{"compound": "Mg2ZnCo2O5", "space_group": "Imm2", "method": "HSE06", "calculated VBM–CBM gap [eV]": 2.40}
{"compound": "Sr2Mg5Ga3", "space_group": "Amm2", "method": "r2SCAN", "average volume per atom [Å3/atom]": 25.4}